Calculated properties

CrFeIr6 (Pmma) by DFT (PBEsol) (remark: not the ground state) -> calculated electronic band gap 0.00 eV